Calculated properties

vdW-DF gives a neutral Si vacancy in Cs2SiH6 (space group Fm-3m) (36-atom cell, from the pure elements) (remark: doubtful: it includes the strain energy of another functional's geometry) a formation enthalpy of 2.1 eV.

PET-OMAD-S (machine-learned potential) gives a neutral W vacancy (site 1 of 2) in TiWN2 (space group P3m1) (32-atom cell, from the pure elements) a formation enthalpy of 1.0 eV.

DFT-HSE06 gives the point defect V_O× (3-fold site) in Bi₂CaO₆Sn (space group R3, rhombohedral) (40-site supercell, all Δμ = 0 relative to the elemental phases) a formation enthalpy of 3.8 eV.

DFT (LDA) gives a neutral Au-on-In antisite (9-fold site) in Ni3AuIn2 (space group P-6m2) (36-atom cell, from the pure elements) (remark: doubtful: it includes the strain energy of another functional's geometry) a formation enthalpy of 1.6 eV.

DFT-HSE06 predicts that the point defect V_Zr× in Pd₂Si₂Zr (space group I4/mmm, tetragonal) (25-site supercell, all Δμ = 0 relative to the elemental phases) (remark: doubtful: it includes the strain energy of another functional's geometry) has a formation enthalpy of 4.0 eV.

BEEF-vdW predicts that a neutral Ni vacancy (site 4 of 5) in Mn3FeNi12 (space group Cmmm) (32-atom cell, from the pure elements) (remark: doubtful: it includes the strain energy of another functional's geometry) has a formation enthalpy of 1.7 eV.

DFT-r2SCAN gives the point defect V_O× (2-fold site) in Cr₂O₈Sr₃ (space group R3̄m, rhombohedral) (26-site supercell, all Δμ = 0 relative to the elemental phases) a formation enthalpy of 4.4 eV.

PET-OMat-S (machine-learned potential) gives the point defect Ti_Ta× in Co₃CuTaTi (space group R3m, rhombohedral) (24-site supercell, all Δμ = 0 relative to the elemental phases) a formation enthalpy of -0.4 eV.

DFT-r2SCAN predicts that the point defect Ge_Cu× (5-fold site) in CaCu₂GaGe (space group Imm2, orthorhombic) (25-site supercell, all Δμ = 0 relative to the elemental phases) has a formation enthalpy of -0.4 eV.

DFT-r2SCAN gives the point defect Cᵢ× in C₄FeK₂O₄ (space group Fddd, orthorhombic) (44-site supercell, all Δμ = 0 relative to the elemental phases) a formation enthalpy of 2.6 eV.

DFT (LDA) predicts that the point defect V_Ca× (next to 6 Ba and 6 Ca) in Ba₄Ca₅ (space group I4/mmm, tetragonal) (27-atom cell, Ca-rich growth conditions) (remark: doubtful: it includes the strain energy of another functional's geometry) has a formation enthalpy of 1.6 eV.

MACE-MPA-0 (machine-learned potential) gives the point defect V_Ni× in AuHfNi₄ (space group F4̄3m, cubic) (24-site supercell, all Δμ = 0 relative to the elemental phases) a formation enthalpy of 1.4 eV.